When the gas-phase protolysis Nb(NH2)3F2 + NH3 → Nb(NH2)4F + HF is calculated with collision-limit rate theory on PBE0-D3(BJ)//ωB97X-D3(BJ) (remark: the same calculation in ωB97M-V missed its lab check on rates; no saddle was found, and the real rate may be far lower), the log10 of an upper bound on the rate constant in cm³ molecule⁻¹ s⁻¹ (100 °C, high-pressure limit) is -23.1, the log10 of an upper bound on the rate constant in cm³ molecule⁻¹ s⁻¹ (200 °C, high-pressure limit) is -20.2, the log10 of an upper bound on the rate constant in cm³ molecule⁻¹ s⁻¹ (300 °C, high-pressure limit) is -18.3 and the log10 of an upper bound on the rate constant in cm³ molecule⁻¹ s⁻¹ (400 °C, high-pressure limit) is -16.9. We ran collision-limit rate theory on ωB97M-V//ωB97X-D3(BJ) on the vapor-phase ligand metathesis of TaH$_2$F$_3$ with AlH$_3$ giving TaH$_3$F$_2$ and AlH$_2$F (remark: not checked against measurements; no saddle was found, and the real rate may be far lower; the pair may be trapped as a complex) and found that its log10 of an upper bound on the rate constant in cm³ molecule⁻¹ s⁻¹ (100 °C, high-pressure limit) is -9.4, its log10 of an upper bound on the rate constant in cm³ molecule⁻¹ s⁻¹ (200 °C, high-pressure limit) is -9.3, its log10 of an upper bound on the rate constant in cm³ molecule⁻¹ s⁻¹ (300 °C, high-pressure limit) is -9.3 and its log10 of an upper bound on the rate constant in cm³ molecule⁻¹ s⁻¹ (400 °C, high-pressure limit) is -9.2. We ran collision theory for hard spheres 5 Å across on the gas-phase protolysis of the zirconium complex Zr(N(CH$_3$)$_2$)4 by HCOOH to give Zr(N(CH$_3$)$_2$)3(HCOO) + HN(CH$_3$)$_2$ (remark: not checked against measurements; no saddle was found, and the real rate may be far lower) and found that its log10 of an upper bound on the rate constant in cm³ molecule⁻¹ s⁻¹ (100 °C, high-pressure limit) is -9.5, its log10 of an upper bound on the rate constant in cm³ molecule⁻¹ s⁻¹ (200 °C, high-pressure limit) is -9.4, its log10 of an upper bound on the rate constant in cm³ molecule⁻¹ s⁻¹ (300 °C, high-pressure limit) is -9.4 and its log10 of an upper bound on the rate constant in cm³ molecule⁻¹ s⁻¹ (400 °C, high-pressure limit) is -9.3. When the vapor-phase ligand metathesis of Sc(CH$_3$)$_2$Br with Al(CH$_3$)$_3$ giving Sc(CH$_3$)$_3$ and Al(CH$_3$)$_2$Br is calculated with collision-limit rate theory on PW6B95-D3(BJ)//ωB97X-D3(BJ) (remark: not checked against measurements; no saddle was found, and the real rate may be far lower; the pair may be trapped as a complex), the log10 of an upper bound on the rate constant in cm³ molecule⁻¹ s⁻¹ (100 °C, high-pressure limit) is -18.6, the log10 of an upper bound on the rate constant in cm³ molecule⁻¹ s⁻¹ (200 °C, high-pressure limit) is -16.5, the log10 of an upper bound on the rate constant in cm³ molecule⁻¹ s⁻¹ (300 °C, high-pressure limit) is -15.1 and the log10 of an upper bound on the rate constant in cm³ molecule⁻¹ s⁻¹ (400 °C, high-pressure limit) is -14.0. We ran collision-limit rate theory on r²SCAN-D4//ωB97X-D3(BJ) on the gas-phase proton-transfer reaction NiClF + HF → NiF$_2$ + HCl (remark: the same calculation in ωB97M-V missed its lab check on rates; no saddle was found, and the real rate may be far lower) and found that its log10 of an upper bound on the rate constant in cm³ molecule⁻¹ s⁻¹ (100 °C, high-pressure limit) is -16.5, its log10 of an upper bound on the rate constant in cm³ molecule⁻¹ s⁻¹ (200 °C, high-pressure limit) is -14.9, its log10 of an upper bound on the rate constant in cm³ molecule⁻¹ s⁻¹ (300 °C, high-pressure limit) is -13.9 and its log10 of an upper bound on the rate constant in cm³ molecule⁻¹ s⁻¹ (400 °C, high-pressure limit) is -13.2. When the gas-phase protolysis Ru(NH2)2Cl2 + NH3 → Ru(NH2)3Cl + HCl is calculated with collision-limit rate theory on r²SCAN-D4//ωB97X-D3(BJ) (remark: the same calculation in ωB97M-V missed its lab check on rates; no saddle was found, and the real rate may be far lower; the pair may be trapped as a complex), the log10 of an upper bound on the rate constant in cm³ molecule⁻¹ s⁻¹ (100 °C, high-pressure limit) is -16.9, the log10 of an upper bound on the rate constant in cm³ molecule⁻¹ s⁻¹ (200 °C, high-pressure limit) is -15.4, the log10 of an upper bound on the rate constant in cm³ molecule⁻¹ s⁻¹ (300 °C, high-pressure limit) is -14.4 and the log10 of an upper bound on the rate constant in cm³ molecule⁻¹ s⁻¹ (400 °C, high-pressure limit) is -13.6. When the vapor-phase ligand metathesis of Ti(CH$_3$)$_3$F with Al(CH$_3$)$_3$ giving Ti(CH$_3$)$_4$ and Al(CH$_3$)$_2$F is calculated with collision-limit rate theory on PBE0-D3(BJ)//ωB97X-D3(BJ) (remark: not checked against measurements; no saddle was found, and the real rate may be far lower), the log10 of an upper bound on the rate constant in cm³ molecule⁻¹ s⁻¹ (100 °C, high-pressure limit) is -14.1, the log10 of an upper bound on the rate constant in cm³ molecule⁻¹ s⁻¹ (200 °C, high-pressure limit) is -13.1, the log10 of an upper bound on the rate constant in cm³ molecule⁻¹ s⁻¹ (300 °C, high-pressure limit) is -12.4 and the log10 of an upper bound on the rate constant in cm³ molecule⁻¹ s⁻¹ (400 °C, high-pressure limit) is -11.9. We ran collision-limit rate theory on PW6B95-D3(BJ)//ωB97X-D3(BJ) on the vapor-phase ligand metathesis of AlF$_3$ with SnCl$_4$ giving AlClF$_2$ and SnCl$_3$F (remark: not checked against measurements; no saddle was found, and the real rate may be far lower) and found that its log10 of an upper bound on the rate constant in cm³ molecule⁻¹ s⁻¹ (100 °C, high-pressure limit) is -16.0, its log10 of an upper bound on the rate constant in cm³ molecule⁻¹ s⁻¹ (200 °C, high-pressure limit) is -14.3, its log10 of an upper bound on the rate constant in cm³ molecule⁻¹ s⁻¹ (300 °C, high-pressure limit) is -13.2 and its log10 of an upper bound on the rate constant in cm³ molecule⁻¹ s⁻¹ (400 °C, high-pressure limit) is -12.4. We ran collision-limit rate theory on PW6B95-D3(BJ)//ωB97X-D3(BJ) on the gas-phase proton-transfer reaction YCl$_3$ + HI → YCl$_2$I + HCl (remark: the same calculation in ωB97M-V missed its lab check on rates; no saddle was found, and the real rate may be far lower) and found that its log10 of an upper bound on the rate constant in cm³ molecule⁻¹ s⁻¹ (100 °C, high-pressure limit) is -10.2, its log10 of an upper bound on the rate constant in cm³ molecule⁻¹ s⁻¹ (200 °C, high-pressure limit) is -10.1, its log10 of an upper bound on the rate constant in cm³ molecule⁻¹ s⁻¹ (300 °C, high-pressure limit) is -9.9 and its log10 of an upper bound on the rate constant in cm³ molecule⁻¹ s⁻¹ (400 °C, high-pressure limit) is -9.8. When the gas-phase ligand exchange RhHF5 + AlH3 → RhH2F4 + AlH2F is calculated with collision theory for hard spheres 5 Å across (remark: not checked against measurements; no saddle was found, and the real rate may be far lower; the pair may be trapped as a complex), the log10 of an upper bound on the rate constant in cm³ molecule⁻¹ s⁻¹ (100 °C, high-pressure limit) is -9.4, the log10 of an upper bound on the rate constant in cm³ molecule⁻¹ s⁻¹ (200 °C, high-pressure limit) is -9.3, the log10 of an upper bound on the rate constant in cm³ molecule⁻¹ s⁻¹ (300 °C, high-pressure limit) is -9.3 and the log10 of an upper bound on the rate constant in cm³ molecule⁻¹ s⁻¹ (400 °C, high-pressure limit) is -9.2. When the gas-phase protolysis In(CH3O)2Cl + CH3OH → In(CH3O)3 + HCl is calculated with collision-limit rate theory on CCSD(T)//ωB97X-D3(BJ) (remark: the same calculation in ωB97M-V missed its lab check on rates; no saddle was found, and the real rate may be far lower), the log10 of an upper bound on the rate constant in cm³ molecule⁻¹ s⁻¹ (100 °C, high-pressure limit) is -22.9, the log10 of an upper bound on the rate constant in cm³ molecule⁻¹ s⁻¹ (200 °C, high-pressure limit) is -20.3, the log10 of an upper bound on the rate constant in cm³ molecule⁻¹ s⁻¹ (300 °C, high-pressure limit) is -18.6 and the log10 of an upper bound on the rate constant in cm³ molecule⁻¹ s⁻¹ (400 °C, high-pressure limit) is -17.4. We ran collision-limit rate theory on PBE0-D3(BJ)//ωB97X-D3(BJ) on the vapor-phase ligand metathesis of HfHF$_3$ with AlH$_3$ giving HfH$_2$F$_2$ and AlH$_2$F (remark: not checked against measurements; no saddle was found, and the real rate may be far lower; the pair may be trapped as a complex) and found that its log10 of an upper bound on the rate constant in cm³ molecule⁻¹ s⁻¹ (100 °C, high-pressure limit) is -15.0, its log10 of an upper bound on the rate constant in cm³ molecule⁻¹ s⁻¹ (200 °C, high-pressure limit) is -13.6, its log10 of an upper bound on the rate constant in cm³ molecule⁻¹ s⁻¹ (300 °C, high-pressure limit) is -12.7 and its log10 of an upper bound on the rate constant in cm³ molecule⁻¹ s⁻¹ (400 °C, high-pressure limit) is -12.1. We ran collision-limit rate theory on ωB97M-V//ωB97X-D3(BJ) on the formation of Sc(SiBrF$_2$)Br$_2$ from ScBr$_3$ and SiF$_2$ via gas-phase insertion (remark: this method missed its lab check on rates; no saddle was found, and the real rate may be far lower; a species has a lower isomer; one step's saddle wasn't found in DFT; may be far slower at low pressure; the bond is only partly broken in the product) and found that its log10 of an upper bound on the rate constant in cm³ molecule⁻¹ s⁻¹ (100 °C, high-pressure limit) is -9.5, its log10 of an upper bound on the rate constant in cm³ molecule⁻¹ s⁻¹ (200 °C, high-pressure limit) is -9.5, its log10 of an upper bound on the rate constant in cm³ molecule⁻¹ s⁻¹ (300 °C, high-pressure limit) is -9.4 and its log10 of an upper bound on the rate constant in cm³ molecule⁻¹ s⁻¹ (400 °C, high-pressure limit) is -9.5. When the gas-phase ligand exchange Ta(CH3)2I3 + Al(CH3)3 → Ta(CH3)3I2 + Al(CH3)2I is calculated with collision-limit rate theory on CCSD(T)//ωB97X-D3(BJ) (remark: not checked against measurements; no saddle was found, and the real rate may be far lower; one step's saddle wasn't found in DFT), the log10 of an upper bound on the rate constant in cm³ molecule⁻¹ s⁻¹ (100 °C, high-pressure limit) is -9.6, the log10 of an upper bound on the rate constant in cm³ molecule⁻¹ s⁻¹ (200 °C, high-pressure limit) is -9.5, the log10 of an upper bound on the rate constant in cm³ molecule⁻¹ s⁻¹ (300 °C, high-pressure limit) is -9.5 and the log10 of an upper bound on the rate constant in cm³ molecule⁻¹ s⁻¹ (400 °C, high-pressure limit) is -9.4. We ran collision-limit rate theory on ωB97M-V//ωB97X-D3(BJ) on the gas-phase proton-transfer reaction In(NH$_2$)Cl$_2$ + NH$_3$ → In(NH$_2$)$_2$Cl + HCl (remark: this method missed its lab check on rates; no saddle was found, and the real rate may be far lower) and found that its log10 of an upper bound on the rate constant in cm³ molecule⁻¹ s⁻¹ (100 °C, high-pressure limit) is -23.1, its log10 of an upper bound on the rate constant in cm³ molecule⁻¹ s⁻¹ (200 °C, high-pressure limit) is -20.1, its log10 of an upper bound on the rate constant in cm³ molecule⁻¹ s⁻¹ (300 °C, high-pressure limit) is -18.1 and its log10 of an upper bound on the rate constant in cm³ molecule⁻¹ s⁻¹ (400 °C, high-pressure limit) is -16.7. We ran collision theory for hard spheres 5 Å across on the bimolecular gas-phase abstraction step GeH$_3$ + WOCl$_4$ → GeH$_3$Cl + WOCl$_3$ (remark: not checked against measurements; no saddle was found, and the real rate may be far lower) and found that its log10 of an upper bound on the rate constant in cm³ molecule⁻¹ s⁻¹ (100 °C, high-pressure limit) is -9.6, its log10 of an upper bound on the rate constant in cm³ molecule⁻¹ s⁻¹ (200 °C, high-pressure limit) is -9.5, its log10 of an upper bound on the rate constant in cm³ molecule⁻¹ s⁻¹ (300 °C, high-pressure limit) is -9.5 and its log10 of an upper bound on the rate constant in cm³ molecule⁻¹ s⁻¹ (400 °C, high-pressure limit) is -9.4.